[rSCAN] K3AlF6 [I4/mmm]: calculated band gap = 6.31 eV
[DFT (PBEsol)] IrSbTe [Pmn21, No. 31], in the unit cell of IrAsTe: calculated band gap = 0.15 eV
[HSEsol] Cu3Ni2Ru [Pm, No. 6], (010) plane strained biaxially by +2%, remaining dimensions unchanged: calculated band gap = 0.00 eV
[optB88-vdW] Ge2Ga2Te5 [P-3m1], -1% biaxial strain in the (0001) plane: calculated band gap = 0.00 eV
[HSE06 hybrid DFT] YIn3Sc2P6 [P3m1, No. 156]: calculated band gap = 0.00 eV
[r2SCAN meta-GGA] Zn3Be3S4Te2 [P3m1, No. 156]: calculated band gap = 1.86 eV
[DFT (PBEsol)] VInBaF6 [P3m1, No. 156], up-up-down spin configuration (remark: doubtful: the gap is so narrow that the bands may be crossed or inverted): calculated band gap = 0.11 eV
[HSE06 hybrid DFT] SnSb2Te4 [R-3m], -1.5% uniaxial strain along [1-100]: calculated band gap = 0.50 eV